Ag2SnSe2Te (Cmc21), (010) surface, 7.5 Å film by HSE06 → calculated minimum direct band gap 1.516 eV
CdSnO₂ (Pm), V_Cd× (site 3 of 3), 24-atom supercell by r2SCAN0 → calculated largest spacing between adjacent energy levels near the Fermi level 2.002 eV, calculated HOMO-LUMO gap 2.002 eV
Ga₂SbP (Pmc2₁) by HSE06 → calculated Eg 0.86 eV
Zr₂GeSiO₈ (P2/m) by r2SCAN → hole effective mass (harmonic mean over directions) 1.761 m₀, maximum zone-centre vibrational frequency of the computational cell 866.1 cm-1
ZrPdAg (P6₃/mmc) by PET-OMAD-S (machine-learned potential) → volume per atom 17.6 Å³/atom
Ta₈Nb₂C₅ (P1̄) by MS-PBEl → density of electronic states g(E) within roughly 0.4 eV on either side of the Fermi level 0.295 states/eV per atom
Fe₂Al₃(0 0 1) surface (I4/mmm), slab thickness = 14.2 Å by WC → workfunction 3.08 eV
NbS (P-6m2), Se substituting for S, 5.56% Se by r2SCAN → lattice parameter along the a axis 3.308 angstrom, unit-cell edge length c 3.324 angstrom, average distance from the dopant site to its 6 nearest neighbors 2.594 angstrom, relative change in volume per atom 0.766 %